Simulation summary

At the r2SCAN meta-GGA level, Pr4InGe3 in Pmm2 shows a shear modulus of elasticity of 40 GPa and a Young's modulus E of 101 GPa.
According to r2SCAN meta-GGA, PtZn2Ga in P63/mmc has a shear modulus of elasticity of 48 GPa and a Young's modulus E of 128 GPa.
At the r2SCAN meta-GGA level, AgCuZnSiTe4 in I-4 shows a shear modulus of elasticity of 22 GPa and a Young's modulus E of 57 GPa.
At the r2SCAN meta-GGA level, PrTi2Ir2 in I4/mmm shows a shear modulus of elasticity of 35 GPa and a Young's modulus E of 98 GPa.